With r2SCAN on HSE06 geometries, we obtain for the chlorine–nitrogen complex (Cl(O)–N(O)) in baddeleyite (ZrO2) (charge +1, spin 1/2, on the O site with 3 Zr at a mean 2.09 Å and the O site with 3 Zr at a mean 2.09 Å, about C1 symmetry, nucleus: Zr with 6 O at 2.06 to 2.30 Å and 1 N at 2.16 Å, 2.16 Å from the atom with the most spin) (remark: this charge is never the stable one) a C_Q(⁹¹Zr) of -23.4 MHz and a ∫(ρ↑ − ρ↓) dV over the atom's Voronoi cell of 0.004 electrons.